Calculated properties

crystal  case  theory  remark  highest phonon wavenumber at q = 0 (without LO–TO splitting) [cm⁻¹]
α-Li3BN2  at 5 GPa  HSE06  without LO-TO splitting  1772